{"compound": "Sc3Si2", "space_group": "P4/mbm", "system": "Al substituting for Si, 1 in 12", "method": "GGA-PBEsol", "energy of substitution [eV]": 1.22}
{"compound": "tetragonal manganese aluminum(101) surface", "space_group": "P4/mmm, no. 123", "system": "6.4 Å film", "method": "HISS", "remark": "doubtful", "WF [eV]": 4.58}
{"compound": "tetragonal Zr3Pd2Al", "space_group": "P4/mmm, no. 123", "system": "tantalum atom occupying a zirconium lattice site (next to 4 Al, 4 Pd and 4 Zr), 1 in 12", "method": "rev-vdW-DF2", "remark": "doubtful: it includes the strain energy of another functional's geometry", "energy of substitution [eV]": 0.83}
{"compound": "monoclinic InGa3TeSe2S", "space_group": "Pm, no. 6", "method": "r2SCAN+D3(BJ)", "heat of formation [eV per atom]": -0.60}
{"compound": "Sc12TiCu13O26", "space_group": "R-3", "method": "r²SCAN", "max. atomic spin moment m_s [μB]": 0.701}
{"compound": "orthorhombic Ba3PtAs4", "space_group": "Immm, no. 71", "method": "r2SCAN0", "remark": "doubtful", "calculated largest gap near E_F [eV]": 0.976, "calculated occupied-unoccupied gap [eV]": 0.976}
{"compound": "LaAu2ZnAl", "system": "(100)-oriented film, about 8 Å thick, with Ga for the outermost Al", "method": "GGA-PBEsol", "WF [eV]": 3.77}
{"compound": "M-type hexaferrite SrFe12O19", "system": "neutral oxygen vacancy defect (site 5 of 5), 64-atom cell, from the pure elements", "method": "r2SCAN+rVV10", "remark": "doubtful: it includes the strain energy of another functional's geometry", "defect formation energy [eV]": 3.08}
{"compound": "monoclinic ThSe2Cl2", "space_group": "C2/m, no. 12", "system": "2D sheet, 2 layers", "method": "HSE06+D3(BJ)", "electron affinity χ [eV]": 4.01}
{"compound": "monoclinic MgCd4BeS3Te3", "space_group": "Cm, no. 8", "method": "r²SCAN", "V/N [Å³/atom]": 27.3}
{"compound": "Cu2HfS3", "space_group": "C2/m", "method": "PET-MAD-S 1.6+D3(BJ) (machine-learned potential)", "remark": "without LO-TO splitting", "highest phonon wavenumber at q = 0 (without LO–TO splitting) [1/cm]": 370}
{"compound": "zinc selenide", "system": "nickel atom occupying a zinc lattice site, 12.5% Ni", "observed": "undoped ZnSe (F-43m): band gap = 2.7 eV (bulk)", "method": "r2SCAN+rVV10", "remark": "doubtful: the run may have ended in a false, metastable or unconverged electronic or spin state", "calculated largest gap near E_F [eV]": 0.851, "calculated occupied-unoccupied gap [eV]": 0.000}